Simulation summary

## CrRh2Sb (space group I4/mmm), molybdenum dopant on a chromium site (Mo_Cr), substituted fraction x = 1/8
DFT-r2SCAN results
energy of substitution: 1.17 eV

## Hf2S3Se (space group Pm), freestanding sheet, 2 monolayers
HSE06+D3 results
remark: doubtful
IP: 6.63 eV

## VNbO4 (space group Pbcn)
DFT-HSE06 results
remark: doubtful: it includes the strain energy of another functional's geometry
formation energy per atom: -2.75 eV per atom

## Zr3Co2Ag (space group P4/mmm)
DFT (LDA) results
remark: doubtful: the cells may be in different spin or electronic states, so their differences needn't come from the stated change
electronic DOS in a window of about ±0.4 eV centered on the Fermi energy: 1.089 states/eV per atom

## RuMn3S6 (space group R-3), neutral interstitial hydrogen (H_i), 30-atom cell, chemical potentials of the pure elements
DFT-HSE06 results
remark: not the ground state; doubtful: it includes the strain energy of another functional's geometry
energy of formation: 0.77 eV

## PdAu3In (110) (space group Cmcm), film 8.0 angstroms in thickness
optPBE-vdW results
work function φ: 4.91 eV

## Mg5Pd4In4 (space group P-1), neutral Pd-on-In antisite, 26-atom cell
DFT-HSE06 results
electronic DOS in a window of about ±0.4 eV centered on the Fermi energy: 0.266 states/eV per atom

## Ta5Ru (space group P4/mmm), (110) surface, 9.1 Å film
DFT-PBEsol results
γ_surf: 2.81 J/m²

## PdSeO3 (space group C2/m), sheet, 3 layers
rVV10 results
IP: 5.11 eV

## Ca3Zn2Ge4 (110) (space group C2/m), film 11.7 angstroms in thickness
WC results
work function φ: 2.91 eV

## CaCu2Zn2 (space group I4/mmm), neutral calcium monovacancy (V_Ca), 25-atom cell, chemical potentials of the pure elements
DFT (LDA) results
remark: doubtful: it includes the strain energy of another functional's geometry
energy of formation: 3.47 eV

## ScAlTa2O8 (space group P2/m)
HSEsol results
computed largest E_g near the Fermi energy: 3.894 eV
computed highest occupied to lowest unoccupied eigenvalue gap: 3.894 eV